DFT results

IrTa(PO4)3 (P1, #1) / r2SCAN and HSE06 / largest longitudinal e 0.49 C/m² / largest longitudinal d 3.6 pC/N / largest shear d 7.9 pC/N / size of hydrostatic d 2.7 pC/N / largest longitudinal g 42.1 mV m/N / largest thickness coupling k2 1.9 %
Ho2O2Se (P-3m1, #164), at 600 K / r²SCAN / lattice thermal conductivity within one 100 nm grain (a) 6.2 W/(m K) / lattice thermal conductivity within one 100 nm grain (b) 6.2 W/(m K) / lattice thermal conductivity within one 100 nm grain (c) 3.6 W/(m K)
Ba2ScO3F (I4mm, #107), hole transport / HSE06 + SOC / Seebeck coefficient at 900 K (doping 1e+18 per cm³) 786 μV/K / Seebeck coefficient at 900 K (doping 1e+19 per cm³) 588 μV/K / Seebeck coefficient at 900 K (doping 1e+20 per cm³) 390 μV/K / Seebeck coefficient at 900 K (doping 1e+21 per cm³) 203 μV/K
ordered In0.5Ga0.5N (Pmc21, #26), hole transport / r2SCAN + SOC (remark: The undoped crystal's own electrons and holes change the coefficient by 10 μV/K or more up to 10¹⁸ per cm³ at 900 K, and the second set's often at heavier doping and lower temperature too. Those values hang on the gap, and on giving electrons and holes the same relaxation time. r2SCAN usually makes a gap too narrow. HSE06 gives these bands a gap of 1.60 eV) / Seebeck coefficient at 300 K (doping 1e+18 per cm³) 502 μV/K / Seebeck coefficient at 300 K (doping 1e+19 per cm³) 308 μV/K / Seebeck coefficient at 300 K (doping 1e+20 per cm³) 142 μV/K / Seebeck coefficient at 300 K (doping 1e+21 per cm³) 75 μV/K
Sc11Ge10 (I4/mmm) / r²SCAN / rms displacement along one axis at 298 K (Sc) 0.084 Å / rms displacement along one axis at 298 K (Ge) 0.085 Å
LuGaO3 (P63cm, #185), at 600 K / r²SCAN / median free path (heat carriers) 56 nm / median speed (heat carriers) 3.0 km/s / median lifetime (heat carriers) 16 ps
Nb2SbO7F (Cmmm, #65), conduction-band electrons / HSE06 + SOC / highest power factor over relaxation time (with a coefficient of at least 100 microvolt per K, 300 K) 2.6 ×10¹⁰ W/(m K² s)
Zn2SiF8 (C2/m, #12), at 300 K / r²SCAN / lattice thermal conductivity within one 100 nm grain (a) 2.2 W/(m K) / lattice thermal conductivity within one 100 nm grain (b) 4.0 W/(m K) / lattice thermal conductivity within one 100 nm grain (c) 3.0 W/(m K)
CuInSiSe4 (I-4, #82), at 600 K / r2SCAN+rVV10 / median free path (heat carriers) 46 nm / median speed (heat carriers) 2.0 km/s / median lifetime (heat carriers) 19 ps
orthorhombic ZnSb (Pbca), holes / r2SCAN + SOC (remark: The undoped crystal's own electrons and holes change the coefficient by 10 μV/K or more up to 10¹⁹ per cm³ at 600 K and up to 10¹⁹ at 900 K, and the second set's often at heavier doping and lower temperature too. Those values, of which some even have their sign reversed, hang on the gap, and on giving electrons and holes the same relaxation time. r2SCAN usually makes a gap too narrow. HSE06 gives these bands a gap of 0.57 eV) / highest power factor over relaxation time (300 K) 4.3 ×10¹⁰ W/(m K² s) / highest power factor over relaxation time (600 K) 11 ×10¹⁰ W/(m K² s) / highest power factor over relaxation time (900 K) 21 ×10¹⁰ W/(m K² s)
Ag4Ni3Sb2O10 (C2/m, #12), at 300 K / r2SCAN+U / lattice thermal conductivity 14 W/(m K) / isotopically pure lattice thermal conductivity 14 W/(m K) / lattice thermal conductivity in 100 nm grains 7.3 W/(m K) / lattice thermal diffusivity 5.6 mm²/s / isochoric heat capacity 2.44 MJ/(m³ K) / heat capacity weighted anharmonic linewidth percent of frequency 1.3
K3AuGe4 (Pmmn, #59), hole transport / HSE06 + SOC / Seebeck coefficient at 900 K (doping 1e+18 per cm³) 666 μV/K / Seebeck coefficient at 900 K (doping 1e+19 per cm³) 505 μV/K / Seebeck coefficient at 900 K (doping 1e+20 per cm³) 310 μV/K / Seebeck coefficient at 900 K (doping 1e+21 per cm³) 139 μV/K
BaMg2S3 (Immm, #71), at 600 K / r²SCAN / lattice thermal conductivity 1.8 W/(m K) / isotopically pure lattice thermal conductivity 1.8 W/(m K) / lattice thermal conductivity in 100 nm grains 1.4 W/(m K) / lattice thermal diffusivity 1.0 mm²/s / isochoric heat capacity 1.75 MJ/(m³ K) / heat capacity weighted anharmonic linewidth percent of frequency 6.5
lead aluminate (PbAl2O4) (Ama2, #40) / r²SCAN / electron Frohlich coupling 4.62 / electron polaron binding 199 meV / electron polaron mass 4.1 m_e / hole Frohlich coupling 6.60 / mean longitudinal polar phonon 40 meV
ordered Cd0.5Zn0.5O (Pmn21, #31) / r²SCAN / static permittivity 11.7
zinc oxide (ZnO) (P3m1, #156) / r²SCAN / refractive indices for light polarised (across c) 2.099 / refractive indices for light polarised (along c) 2.109; vs experiment: ZnO (P63mc): refractive index = 1.94 (single crystal, in the basal plane, typical value); ZnO (zincite, P63mc): refractive index = 2 (at 656.3 nm, along c)